Simulation summary

At the r²SCAN level, Fe$_{3}$Ge$_{2}$ (R-3m) shows a largest atomic moment of 2.46 μB, a magnetisation of 0.00 T, a size of the spin polarisation at Fermi level of 0.00 % and a lead of parallel spins over the best other order of -7 meV per magnetic atom. In experiments on Fe1.5Ge (alloy, Ni2In type, P63/mmc), the saturation moment per atom is 0.84 μB. According to r²SCAN, Co$_{3}$Ni$_{5}$ (P2/m) has a largest atomic moment of 2.02 μB, a magnetisation of 1.26 T, a size of the spin polarisation at Fermi level of 69 % and a lead of parallel spins over the best other order of 78 meV per magnetic atom. According to r²SCAN, La$_{2}$MgVO$_{6}$ (R-3) has a largest atomic moment of 0.78 μB, a magnetisation of 0.10 T and a lead of parallel spins over the best other order of 5 meV per magnetic atom. According to r²SCAN, ScMn2 (Cmcm) has a largest atomic moment of 3.37 μB, a magnetisation of 0.01 T and a size of the spin polarisation at Fermi level of 25 %.